Simulation summary

We ran r2SCAN on the 13 O atoms (those within 4 Å of the defect) at an O vacancy holding one H (charge +1; as H on metal; the missing O was bonded to 1 In and 2 Ga; nearest metals Ga at 1.7 Å, In at 2.2 Å, Ga at 2.8 Å, Ga at 3.0 Å and Ga at 3.3 Å) in amorphous InGaO_x (In/Ga = 1/5) (remark: not checked against measurements; a learned potential made the glass; includes a lasting rearrangement of the glass; without the cell's charged background, about 0.2 eV higher per unit of positive charge) and found that its mean initial-state O 1s binding-energy shift (relative to the same atoms without the defect) is 0.11 eV.
We ran r2SCAN on the 13 O atoms (those within 4 Å of the defect) at an O vacancy (charge +2; the missing O was bonded to 1 In, 1 Ga and 2 Zn; nearest metals Zn at 1.9 Å, Zn at 2.2 Å, Ga at 2.4 Å, In at 2.6 Å and Zn at 3.1 Å) in amorphous In-Ga-Zn oxide (In:Ga:Zn = 5:1:6) (remark: not checked against measurements; a learned potential made the glass; without the cell's charged background, about 0.2 eV higher per unit of positive charge) and found that its mean initial-state O 1s binding-energy shift (relative to the same atoms without the defect) is 0.03 eV.
When the 13 O atoms (those within 4 Å of the defect) at an O vacancy (charge +2; the missing O was bonded to 3 Ga; nearest metals Ga at 1.7 Å, Ga at 2.0 Å, Ga at 2.8 Å, Ga at 3.3 Å and Ga at 3.3 Å) in amorphous form of Ga₂O₃ is calculated with r2SCAN (remark: not checked against measurements; a learned potential made the glass; includes a lasting rearrangement of the glass; without the cell's charged background, about 0.2 eV higher per unit of positive charge), the mean initial-state O 1s binding-energy shift (relative to the same atoms without the defect) is 0.18 eV.
We ran r2SCAN on the 14 O atoms (those within 4 Å of the defect) at an O vacancy holding one H (charge -1; as H on metal; the missing O was bonded to 1 Ga and 2 Zn; nearest metals Zn at 1.6 Å, Ga at 1.7 Å, Zn at 2.1 Å, Zn at 3.2 Å and Ga at 3.3 Å) in amorphous 1:1:2 indium-gallium-zinc oxide (remark: not checked against measurements; a learned potential made the glass; it may ionize in a larger cell; metals trap two of the electrons, and in HSE06 such forms are almost never as stable as charge +1; without the cell's charged background, about 0.2 eV higher per unit of positive charge) and found that its mean initial-state O 1s binding-energy shift (relative to the same atoms without the defect) is -0.13 eV.
When the 13 O atoms (those within 4 Å of the defect) at an O vacancy (charge 0; the missing O was bonded to 4 Zn; nearest metals Zn at 1.7 Å, Zn at 1.8 Å, Zn at 2.0 Å, Zn at 3.1 Å and Zn at 3.3 Å) in amorphous GaZnO_x (Ga/Zn = 1/2) is calculated with r2SCAN (remark: not checked against measurements; a learned potential made the glass), the mean initial-state O 1s binding-energy shift (relative to the same atoms without the defect) is -0.05 eV.
When the 15 O atoms (those within 4 Å of the defect) at an O vacancy (charge +2; the missing O was bonded to 1 Ga and 3 Zn; nearest metals Zn at 2.2 Å, Ga at 2.3 Å, Zn at 2.5 Å, Zn at 2.6 Å and Ga at 3.1 Å) in amorphous 1:3:6 indium-gallium-zinc oxide is calculated with r2SCAN (remark: not checked against measurements; a learned potential made the glass; includes a lasting rearrangement of the glass; without the cell's charged background, about 0.2 eV higher per unit of positive charge), the mean initial-state O 1s binding-energy shift (relative to the same atoms without the defect) is 0.03 eV.
We ran r2SCAN on the 13 non-hydroxyl O atoms (those within 4 Å of the defect) at interstitial H (charge +1; as a hydroxyl; nearest metals Zn at 2.2 Å, Zn at 2.4 Å, Zn at 2.4 Å, Zn at 2.5 Å and Zn at 3.2 Å) in amorphous 2:1:3 indium-gallium-zinc oxide (remark: not checked against measurements; a learned potential made the glass; includes a lasting rearrangement of the glass; without the cell's charged background, about 0.2 eV higher per unit of positive charge) and found that its mean initial-state O 1s binding-energy shift (relative to the same atoms without the defect) is 0.09 eV.
When the 10 non-hydroxyl O atoms (those within 4 Å of the defect) at interstitial H (charge +1; as a hydroxyl; nearest metals In at 2.5 Å, In at 2.6 Å, In at 2.6 Å, In at 2.7 Å and Ga at 2.8 Å) in amorphous 4:1:1 indium-gallium-zinc oxide is calculated with r2SCAN (remark: not checked against measurements; a learned potential made the glass; without the cell's charged background, about 0.2 eV higher per unit of positive charge), the mean initial-state O 1s binding-energy shift (relative to the same atoms without the defect) is 0.06 eV.
We ran r2SCAN on the 9 non-hydroxyl O atoms (those within 4 Å of the defect) at interstitial H (charge -1; as a hydroxyl; nearest metals In at 2.4 Å, In at 2.6 Å, In at 2.6 Å, In at 2.9 Å and In at 2.9 Å) in amorphous form of In₂O₃ (remark: not checked against measurements; a learned potential made the glass; it may ionize in a larger cell; metals trap two of the electrons, and in HSE06 such forms are almost never as stable as charge +1; includes a lasting rearrangement of the glass; without the cell's charged background, about 0.2 eV higher per unit of positive charge) and found that its mean initial-state O 1s binding-energy shift (relative to the same atoms without the defect) is -0.08 eV.
When the 13 non-hydroxyl O atoms (those within 4 Å of the defect) at interstitial H (charge +1; as a hydroxyl; nearest metals Ga at 2.5 Å, Ga at 2.5 Å, Ga at 3.3 Å, Zn at 3.4 Å and Ga at 3.5 Å) in amorphous 1:3:2 indium-gallium-zinc oxide is calculated with r2SCAN (remark: not checked against measurements; a learned potential made the glass; without the cell's charged background, about 0.2 eV higher per unit of positive charge), the mean initial-state O 1s binding-energy shift (relative to the same atoms without the defect) is 0.13 eV.
We ran r2SCAN on the 13 O atoms (those within 4 Å of the defect) at an O vacancy holding one H (charge +1; as H on metal; the missing O was bonded to 3 In and 1 Ga; nearest metals In at 2.1 Å, In at 2.1 Å, Ga at 2.4 Å, In at 2.6 Å and In at 3.6 Å) in amorphous InGaO_x (In/Ga = 3/1) (remark: not checked against measurements; a learned potential made the glass; without the cell's charged background, about 0.2 eV higher per unit of positive charge) and found that its mean initial-state O 1s binding-energy shift (relative to the same atoms without the defect) is 0.04 eV.
When the 12 O atoms (those within 4 Å of the defect) at an O vacancy holding one H (charge -1; as H on metal; the missing O was bonded to 4 In; nearest metals In at 2.0 Å, In at 2.4 Å, Zn at 2.6 Å, In at 2.8 Å and In at 2.8 Å) in amorphous 10:1:1 indium-gallium-zinc oxide is calculated with r2SCAN (remark: not checked against measurements; a learned potential made the glass; it may ionize in a larger cell; metals trap two of the electrons, and in HSE06 such forms are almost never as stable as charge +1; includes a lasting rearrangement of the glass; without the cell's charged background, about 0.2 eV higher per unit of positive charge), the mean initial-state O 1s binding-energy shift (relative to the same atoms without the defect) is 0.15 eV.
When the 17 O atoms (those within 4 Å of the defect) at an O vacancy holding one H (charge -1; as H on metal; the missing O was bonded to 2 In, 1 Ga and 1 Zn; nearest metals In at 1.7 Å, Zn at 2.2 Å, Ga at 2.3 Å, In at 3.1 Å and Ga at 3.4 Å) in amorphous 2:3:1 indium-gallium-zinc oxide is calculated with r2SCAN (remark: not checked against measurements; a learned potential made the glass; it may ionize in a larger cell; metals trap two of the electrons, and in HSE06 such forms are almost never as stable as charge +1; without the cell's charged background, about 0.2 eV higher per unit of positive charge), the mean initial-state O 1s binding-energy shift (relative to the same atoms without the defect) is 0.10 eV.
We ran r2SCAN on the 10 non-hydroxyl O atoms (those within 4 Å of the defect) at interstitial H (charge +1; as a hydroxyl; nearest metals Ga at 2.3 Å, Ga at 2.4 Å, In at 2.8 Å, Ga at 2.9 Å and In at 3.0 Å) in amorphous 1:2:1 indium-gallium-zinc oxide (remark: not checked against measurements; a learned potential made the glass; includes a lasting rearrangement of the glass; without the cell's charged background, about 0.2 eV higher per unit of positive charge) and found that its mean initial-state O 1s binding-energy shift (relative to the same atoms without the defect) is 0.16 eV.